Computed values

| crystal | system | theory | remark | soft-mode frequency along a [cm-1] | soft-mode frequency along b [cm-1] | soft-mode frequency along c [cm-1] | soft-mode share of the ionic permittivity along a | soft-mode share of the ionic permittivity along b | soft-mode share of the ionic permittivity along c |
|---|---|---|---|---|---|---|---|---|---|
| superlattice of alternating (111) layers of perovskite SrTiO3 and SrHfO3 | 1 and 1 cation planes in turn, stress-free, space group P21/c, pseudocubic axes a ≤ b ≤ c | r2SCAN+rVV10 | this method missed its lab check; omits the quantum motion that keeps real SrTiO3 non-polar | 139 | 124 | 124 | 0.27 | 0.13 | 0.13 |
| perovskite-structured PbTiO3 | stress-free, space group P4mm, pseudocubic axes a ≤ b ≤ c | r2SCAN+rVV10 | this method missed its lab check; functionals give different forms of the perovskite cell; the cell is polar, so this may be a frozen ferroelectric's response | 94 | 94 | 156 | 0.58 | 0.58 | 0.60 |
| anatase TiO2 supercell of 8 formula units with 2 Ga substituting for Ti and 2 Cl for O | lowest arrangement found, stress-free, space group P21, the ideal anatase cell's axes a ≤ b | r2SCAN+rVV10 | this method missed its lab check; the anatase cell is probably only metastable | 301 | 301 | 180 | 0.17 | 0.17 | 0.15 |
| 8-formula-unit anatase TiO2 supercell with 7 Ge substituted for Ti | one quasi-random cell, stress-free, space group P-42m, the ideal anatase cell's axes a ≤ b | r2SCAN+rVV10 | this method missed its lab check | 320 | 320 | 498 | 0.65 | 0.65 | 0.86 |
| TiO2 anatase | (101) film at +1% biaxial strain, space group C2/m, the ideal anatase cell's axes | DFT-PBEsol | the same calculation in r2SCAN+rVV10 missed its lab check; r2SCAN+rVV10 missed a lab check of how strain shifts anatase's soft mode | 240 | 200 | 320 | 0.80 | 0.89 | 0.99 |
| perovskite LaScO3 | (110) film at 0% biaxial strain, space group P-1, pseudocubic axes a ≤ b | r2SCAN+rVV10 | this method missed its lab check; r2SCAN+rVV10 missed a lab check of how strain shifts anatase's soft mode | 140 | 160 | 160 | 0.58 | 0.29 | 0.28 |
| TiO2 (rutile) | (001) film strained 50% of the way to the lattice of RhO2, space group P42/mnm, the ideal rutile cell's axes a ≤ b | DFT (LDA) | the same calculation in r2SCAN+rVV10 missed its lab check; r2SCAN+rVV10 missed a lab check of how strain shifts anatase's soft mode; undoped rutile TiO2 comes out much too soft | 147 | 147 | 146 | 0.95 | 0.95 | 1 |
| rutile TiO2 with 2 N for O and 1 O vacancy in 16 formula units | lowest arrangement found, stress-free, space group Cm, the ideal rutile cell's axes a ≤ b | DFT (LDA) | the same calculation in r2SCAN+rVV10 missed its lab check; the cell is polar, so this may be a frozen ferroelectric's response; undoped rutile TiO2 comes out much too soft | 57 | 57 | 57 | 0.20 | 0.20 | 0.41 |